G0W0@r2SCAN predicts that sulvanite copper niobium sulfide (P-43m, #215) (start: r²SCAN, carriers: holes) has a hole mass mh at the G_0W_0 level (min. over directions) of 1.04 m0, a G0W0 hole effective mass along the heaviest direction of 1.04 m0, an assured valence-band density of states effective mass in the G0W0 approximation of 1.26 m0, a p-type Fermi surface complexity factor Nv*K* from G0W0 of 1.3 and an assured hole complexity factor (G0W0) of 1.3.